{"formula": "perovskite BaTiO3 with 1 La for Ba and 1 Na for Ba in 8 formula units", "case": "lowest arrangement found, stress-free, space group Cm, pseudocubic axes a ≤ b ≤ c, single domain at 0 K and fixed strain", "xc": "r2SCAN+rVV10 with PBEsol's Born charges and ε∞", "remark": "this method missed its lab check; functionals disagree over twofold along one direction; the cell is polar, so this may be a frozen ferroelectric's response; its force constants are noisier than usual", "minimum principal static relative permittivity": 44.7, "second-largest principal static dielectric constant": 92.2, "maximum static dielectric eigenvalue ε_max": 137}
{"formula": "anatase TiO2 supercell of 16 formula units with 1 La and 1 P substituting for Ti", "case": "lowest arrangement found, stress-free, space group P1, the ideal anatase cell's axes a ≤ b, single domain at 0 K and fixed strain", "xc": "DFT-LDA", "remark": "the same calculation in r2SCAN+rVV10 missed its lab check; the cell is polar, so this may be a frozen ferroelectric's response", "minimum principal static relative permittivity": 24.1, "second-largest principal static dielectric constant": 39.9, "maximum static dielectric eigenvalue ε_max": 46.9}
{"formula": "rocksalt BaO with 1 Ba replaced by Ca in a supercell of 16 formula units", "case": "stress-free, space group R3m, pseudocubic axes a ≤ b ≤ c, single domain at 0 K and fixed strain", "xc": "DFT (PBEsol)", "remark": "the same calculation in r2SCAN+rVV10 missed its lab check; the cell is polar, so this may be a frozen ferroelectric's response", "minimum principal static relative permittivity": 58.7, "second-largest principal static dielectric constant": 65.7, "maximum static dielectric eigenvalue ε_max": 65.7}